Computed values

Rh4Ga [I4/m]
functional: DFT (PBE)
energy of formation: -0.25 eV/atom

nickel hafnium telluride (NiHf2Te2) [I4/mmm]
functional: r2SCAN+rVV10
largest atomic moment: 0.56 μB
magnetisation: 0.00 T
size of the spin polarisation at Fermi level: 0.0 %
lead of parallel spins over the best other order: -4.9 meV per magnetic atom

potassium calcium chloride (KCaCl3) [Cmcm]
functional: DD-r2SCANH
theoretical band gap: 8.94 eV

Tl2PdI2Cl4 [I4/mmm]
functional: r2SCAN+rVV10
theoretical band gap: 0.53 eV

intermetallic MoMn [Pm-3m]
functional: DFT (PBE)
shear modulus: 68 GPa
Young's modulus: 185 GPa

NbNiIr [Ama2]
functional: r2SCAN meta-GGA
net moment: 0.00 μB/atom

mercury bromide (HgBr2) [Pnma]
functional: r2SCAN+D4
energy of formation: -0.55 eV/atom
experiment: HgBr2 (Cmc21): formation enthalpy = -40.8 kcal/mol (single crystal, 298 K)

Li4Fe6O11 [P21]
functional: r2SCAN meta-GGA
density: 3.64 g/cm³
energy above competing phases: 40 meV/atom
cohesive energy: 4.96 eV/atom

V5B3C [Cmcm]
functional: r2SCAN meta-GGA
volume: 9.6 Å³/atom

Ca2AsCl [R-3m]
functional: r2SCAN+rVV10
net moment: 0.00 μB/atom

Pr2MoO6 [I41/acd], temperature: 1600
functional: PET-OMat, by classical dynamics at 300 K
linear thermal expansion at 300 K in dynamics under a universal potential: 13.6 10⁻⁶/K

SbBrF2 [P21/c]
functional: r2SCAN+D4
volume: 21.2 Å³/atom

copper beryllium aluminum sulfide (CuBe2AlS4) [Pc]
functional: DFT (PBE)
density: 2.98 g/cm³
energy above competing phases: 21 meV/atom
cohesive energy: 4.25 eV/atom

nickel manganese germanide (Ni2MnGe) [I4/mmm]
functional: r2SCAN meta-GGA
volume: 12.1 Å³/atom

tantalum oxide (TaO) [Pm-3m], no spin
functional: DFT (PBE)
density: 12.93 g/cm³
cohesive energy: 7.59 eV/atom
states at Fermi level: 0.30 per eV per atom

nickel palladium sulfide (Ni5Pd6S2) [I-4m2]
functional: r2SCAN meta-GGA
density: 9.22 g/cm³
energy above competing phases: 74 meV/atom
cohesive energy: 4.24 eV/atom
states at Fermi level: 1.04 per eV per atom

sodium cobalt sulfide (NaCoS2) [C2/c]
functional: r2SCAN meta-GGA
volume: 20.5 Å³/atom

HfIBr2 [C2/m]
functional: HSEsol
net moment: 0.00 μB/atom

zircon-type ThGeO4
functional: HSE06 hybrid DFT
theoretical band gap: 5.77 eV

lithium gallium vanadium oxide (LiGaVO4) [C2/c]
functional: r2SCAN+U
volume: 10.1 Å³/atom

intermetallic ZrCoNiAl [F-43m]
functional: DFT (PBE)
energy of formation: -0.54 eV/atom

chromium niobium oxide (Cr2NbO6) [P312]
functional: DFT (PBE)
net moment: 0.56 μB/atom

MnCl2 [R-3m]
functional: DFT (PBE)
density: 2.61 g/cm³
energy above competing phases: -205 meV/atom
cohesive energy: 3.37 eV/atom
experiment: density = 2.9 g/cm³ (scacchite), cohesive energy = 240.4 kcal/mol, or 3.475 eV per atom

lithium silver fluoride (Li2AgF6) [C2/m]
functional: r2SCAN meta-GGA
density: 4.10 g/cm³
energy above competing phases: 17 meV/atom
cohesive energy: 3.22 eV/atom

ClO [P-1]
functional: r2SCAN+D4
energy of formation: 0.07 eV/atom

lutetium platinum arsenide (LuPtAs) [F-43m]
functional: r2SCAN meta-GGA
shear modulus: 41 GPa
Young's modulus: 111 GPa

NaRuBrF5 [P-1]
functional: r2SCAN+rVV10
net moment: 0.00 μB/atom

manganese iron germanide (Mn2FeGe3) [Cmmm]
functional: r2SCAN meta-GGA
energy of formation: -0.08 eV/atom

lithium cobalt manganese oxide (Li2CoMnO4) [P2/c]
functional: PBEsol+DMFT at 600 K
magnetic ions' share of the states at the poorer edge of the gap by DMFT, taken as 0 if there is no gap or a wide band sets it: 21 %
mean lasting moment of the Mn atoms by DMFT: 3.0 μB

yttrium uranium oxide (Y2UO5) [R-3m]
functional: r2SCAN meta-GGA
density: 7.55 g/cm³
energy above competing phases: 61 meV/atom
cohesive energy: 7.22 eV/atom

LiHS [Pnma]
functional: HSE06 hybrid DFT
theoretical band gap: 5.06 eV

barium magnesium nitride (BaMg2N2) [P-3m1]
functional: r2SCAN meta-GGA
density: 4.52 g/cm³
energy above competing phases: 70 meV/atom
cohesive energy: 3.75 eV/atom